formula; symmetry; theory; average Sb-site bond length (6 nearest neighbors) [Å]
Nb5 Sb6 Ta1; Cm, #8; DFT (r2SCAN); 2.805
O5 Sb1 Ta1; Pm, #6; DFT-PBEsol; 1.980